Simulation summary

Crystal	Symmetry	Case	Method	Remark	Principal ⁴⁵Sc hyperfine value (smallest in size) [MHz]	Principal ⁴⁵Sc hyperfine value (middle in size) [MHz]	Principal ⁴⁵Sc hyperfine value (largest in size) [MHz]	Core-polarization part of the isotropic ⁴⁵Sc hyperfine coupling [MHz]
4H-SiC	P63mc	Sc on Si's site, 4H polytype, charge 0, spin 1/2, on the quasi-cubic site of Si, about Cs symmetry, nucleus: Sc with 4 C at 2.10 to 2.16 Å, part of the defect, 2.16 Å from the atom with the most spin	HSE06 hybrid DFT	transition-metal guests' couplings missed their lab check	-13.2	-20.8	77.3	-16.1
HfZrO4	No. 7	N_O–Sc_Hf complex, polar orthorhombic phase, Hf and Zr in alternate (001) planes, charge +3, spin 1/2, on the O site with 2 Hf and 1 Zr at a mean 2.11 Å, about C1 symmetry, nucleus: Sc with 6 O at 1.96 to 2.25 Å and 1 N at 2.29 Å, part of the defect, 2.29 Å from the atom with the most spin	HSE06 hybrid DFT	transition-metal guests' couplings missed their lab check	-11.3	-19.9	-22.3	-1.05